Within r2SCAN+rVV10, ZnSrF4 (space group Cmc2_1, orthorhombic) is found to have a static εr of 10.5. Within r²SCAN, Nb6Mg3O11 (space group P-3m1, trigonal) is found to have a static εr of 12.9.